First-principles data

Within revPBE, Al2TaNbS8 (C2) (+3% biaxial strain in the (001) plane) is found to have a m_e* of 0.75 m_0. Within DFT (PBEsol), LaScF6 (P2/m, monoclinic) (remark: doubtful) is found to have a m_e* of 3.90 m_0. CuBiNCl (R3m) was studied in DFT-LDA (remark: doubtful: the gap is so narrow that the bands may be inverted), where its m_e* equals 0.28 m_0. Al3As2Sb (P3m1, trigonal) (ε_biax = +1% in the (10-10) plane) was studied in PBEsol+D3(BJ), where its m_e* equals 0.09 m_0. ZrSiC2 (Cm) (at 6 GPa) was studied in r2SCAN meta-GGA, where its m_e* equals 1.79 m_0. Within r2SCAN meta-GGA, MgZn5O6 (Cm, monoclinic) is found to have a m_e* of 0.23 m_0. Cd3Mg4O7 (Imm2, orthorhombic) was studied in DFT-LDA, where its m_e* equals 0.23 m_0. Within DFT (PBEsol), SrPbZr2O6 (I-42m, tetragonal) (remark: doubtful) is found to have a m_e* of 0.50 m_0. Li3Bi (P6_3/mmc, hexagonal) (ε_[0001] = -0.8%, uniaxial) was studied in PBE+D3, where its m_e* equals 0.28 m_0. Within DFT (PBE), TaNb2VO10 (P-4, tetragonal) (remark: doubtful) is found to have a m_e* of 1.03 m_0. Within DFT (PBEsol), La2O2Se (P-3m1) (+1% biaxial strain in the (10-10) plane, other dimensions held) (remark: doubtful) is found to have a m_e* of 0.83 m_0. Within PBE+D3, Al2AsSb (R3m) (+0.8% biaxial strain in the (0001) plane) is found to have a m_e* of 0.09 m_0. Y2ScInN4 (P2/m, monoclinic) (ε_biax = -0.8% in the (001) plane) was studied in DFT (PBEsol), where its m_e* equals 0.26 m_0. Within r2SCAN meta-GGA, InGaO3 (R-3, rhombohedral) (shear strain of +3.38% between the [1-100] and [11-20] directions) is found to have a m_e* of 0.20 m_0. Within DFT (PBE), pyrite-type RuS2 (Pa-3) (-4.5% uniaxial strain along [111], other dimensions held) is found to have a m_e* of 0.35 m_0. Within DFT (PBE), BiSbS3 (C2, monoclinic) (+3.6% (100) biaxial strain, out-of-plane dimension fixed) is found to have a m_e* of 0.43 m_0.